Crystal  System  Theory  Remark  IR band intensity per simulation cell (electric field along the surface normal) [km/mol]
hydroxylated α-cristobalite SiO2(101) (single silanols, 4.9 OH/nm²)  band of the Si-O stretch of OH bonded to Si (mixed with the motion of the slab's own bonds; one mode per cell) at the reacting site before the step O-SiH2I* + H2O → O-SiH2(OH)* + HI (earlier: SiH2I2 binds at O-H and loses I as HI), in-plane cell area of 1.6 nm²  rev-vdW-DF2  not checked against measurements  30
otherwise H-saturated Si(110) surface  band of the bend of SiH bonded to three Si (4 modes per cell) at the reacting site before the step Cl* + H* → HCl(g) (at two bonded surface atoms (Ge-Cl and Ge-H)), in-plane cell area of 1.3 nm²  rev-vdW-DF2  not checked against measurements  1.7